- Rh atom inserted into amorphous MgSiO₃, charge state q = +2, electron chemical potential at midgap, average over the cells' most stable sites: r²SCAN+rVV10 on r²SCAN geometries (remark: not checked against measurements; a learned potential made the glass; the glass settled further in some cells) solution energy (against bulk Rh) 3.69 eV, solution energy (against a free Rh atom) -2.10 eV
- zinc-blende CdTe (F-43m), Zr on Cd's site: DD-RSH-CAM distance from the Zr atom to its nearest neighbour, Te (charge +2) 2.75 Å, displacement of the Zr atom from the lattice site (charge +2) 0.08 Å, distance from the Zr atom to its nearest neighbour, Te (charge +1) 2.82 Å, displacement of the Zr atom from the lattice site (charge +1) 0.08 Å, distance from the Zr atom to its nearest neighbour, Te (charge 0) 2.83 Å, displacement of the Zr atom from the lattice site (charge 0) 0.04 Å
- baddeleyite-type HfO₂, Ti dopant on a Hf site adjacent to a Ba dopant on a Hf site (Ti_Hf–Ba_Hf), charge -1, spin 1/2, about C1 symmetry, nucleus: Ba with 8 O at 2.37 to 3.14 Å, part of the defect, 4.39 Å from the atom with the most spin: PBEsol on HSE06 geometries (remark: this charge is never the stable one; the isotropic part lacks core polarization) isotropic ¹³⁷Ba hyperfine coupling a 48.9 MHz, axial ¹³⁷Ba hyperfine coupling b (A∥ = a + 2b) 18.0 MHz
- amorphous indium gallium oxide with an atomic In:Ga ratio of 2:1, Ga atom (bonded to 5 O; 3.13 Å from the defect) at interstitial H (charge +1; as a hydroxyl; nearest metals Ga at 2.5 Å, In at 2.7 Å, In at 2.8 Å, Ga at 3.1 Å and In at 3.1 Å): r²SCAN (remark: such values missed their lab check; a learned potential made the glass; includes a lasting rearrangement of the glass) quadrupole coupling C_Q of ⁷¹Ga 12.4 MHz, field-gradient asymmetry η 0.59